[PBEsol] rhombohedral ordered Sc0.5Ga0.5YN2 in R-3m: static dielectric constant ε0 = 56.2